First-principles data

| Compound | Space group | System | Method | Remark | Result |
|---|---|---|---|---|---|
| the aqueous cleavage of the In-As bond of In(OH)2(H2O)-AsH2 (a cluster model of InAs) by HF | - | 1 further explicit water, etchant at 1 mol/L, a path on which the metal first binds the new group | DLPNO-CCSD(T)/CBS//B3LYP-D4 plus ωB97M-V/SMD solvation | this method missed its lab check; includes the metal's uptake of water; the metal may hold too few waters | Gibbs energy of the product complex relative to the separated reactants (25 °C) 24.2 kJ/mol |
| 4H-SiC | - | Ir-on-Si substitution, 4H polytype, charge -2, spin 3/2, on the hexagonal site of Si, about C3v symmetry, nucleus: Si with 4 C at 1.83 to 1.90 Å, 3.09 Å from the atom with the most spin, mean of 3 alike | HSE06 | - | net spin on the atom (in its Voronoi cell) 0.026 electrons; net s spin on the atom (in its PAW sphere) 0.003 electrons; net p spin on the atom (in its PAW sphere) 0.004 electrons; net d spin on the atom (in its PAW sphere) 0.005 electrons |
| reaction Co(iPr-amd)2* → Co(iPr-amd)* + iPr-amd* on Si-terminated CoSi2(111) precovered with 6.1 H per nm² | - | 1.49 nm² cell, iPr-amd: N,N'-diisopropylacetamidinate | RPBE//rev-vdW-DF2 | the barrier may be far too high, as the path may not begin at the reactant's lowest pose; a lower path may have been missed; any barrier to entering the layer is left out; may be bound too weakly, as this method favours another spin | energy of the transition state relative to the gas-phase reactant 2.53 eV |
| the reaction CH2CHCH2* → CH2CHCH* + H* on Ir(100) | - | - | harmonic transition-state theory on RPBE//rev-vdW-DF2 | - | log10 of the forward rate constant in s⁻¹ (200 °C) 10.1; log10 of the forward rate constant in s⁻¹ (300 °C) 10.6; log10 of the forward rate constant in s⁻¹ (400 °C) 11.0; log10 of the backward rate constant in s⁻¹ (300 °C, per site at unit coverages) 7.6 |
| a-In-Ga-O (cation ratio In:Ga = 2:1) | - | O atom (bonded to 3 In at 2.07 to 2.20 Å), undefected host, quenched structure no. 4 | r²SCAN | such values missed their lab check; a learned potential made the glass | quadrupole coupling C_Q of ¹⁷O 2.62 MHz; field-gradient asymmetry η 0.15 |
| H interstitial in an amorphous In-Sn mixed oxide (In:Sn = 9:1 by moles of metal) | - | - | HISS | a learned potential made the glass; not checked against measurements; some of its traps are shallow in r2SCAN, and may ionise in a larger cell | standard deviation over sites of the energy as a hydroxyl beside two trapped electrons less that as a hydride (charge -1) 0.79 eV |
| Ru | No. 194 | decohesion at a (0001) layer of rhodium atoms substituting for ruthenium, Rh areal density 3.95 nm⁻², i.e. 1 per 4 in-plane primitive cells, uncharged cell, interlayer spacing 2.13 Å at the cut | RPBE on rescaled r²SCAN geometries | not checked against measurements | change in the rigid work of separation per Rh atom (from the pure crystal's) -0.41 eV; peak traction (in rigid separation, estimated at r2SCAN's peak opening) 33.6 GPa; relative change in the peak traction (from the pure crystal's, estimated at r2SCAN's peak opening) -3.8 % |
| [Ce(C8H4O4)(H2O)8]⁺ in aqueous solution | - | tricapped trigonal prismatic, doublet, ligand bound by 1 carboxyl O; ligand, in any protonation state: phthalate | B3LYP-D4/C-PCM with no outer waters | - | highest harmonic wavenumber 3840 cm-1 |
| hydroxylated (0001) face of La2O3 in the hexagonal phase with an areal density of 10.0 OH per nm² | - | band of the La-O stretch of O bonded to Hf and three La (mixed with the La-O stretch of OH bonded to three La; the lower in wavenumber of 2 such; one mode per cell) at the reacting site after the step O-H* + O-HfCl3* → (O)2HfCl2* + HCl (earlier: HfCl4 binds at O-H and loses Cl as HCl), in-plane cell area of 1.2 nm² | rev-vdW-DF2 | such values missed their lab check in r2SCAN+rVV10; one of several forms of this termination; the product may have lower forms; less sure, as it couples to atoms that were held | harmonic wavenumber 292 cm-1 |
| Pca2₁ Hf0.5Zr0.5O2 | - | in-plane lattice fixed to the polar phase's (101) plane at -3% biaxial strain, most stable orientation of this phase, one Hf16Zr16O64 special quasirandom structure | LDA | not checked against measurements | shortest edge of the pseudocubic cell 4.847 Å; middle edge of the pseudocubic cell 5.002 Å; longest edge of the pseudocubic cell 5.201 Å |
| ScAl3 | No. 221 | randomly distributed Sb_Al substitutional defects, 2.9 defects per 100 lattice sites, i.e. 4% of the Al sublattice | PBEsol | - | density of states at the Fermi level 0.37 states/(eV atom) |
| zb-GaN:Be,Ti with Be on 12.5% and Ti on 12.5% of cation sites | - | no applied stress, one SQS realization with cell contents Ga36Be6Ti6N48 | LDA | not checked against measurements | lattice constant a 4.406 Å |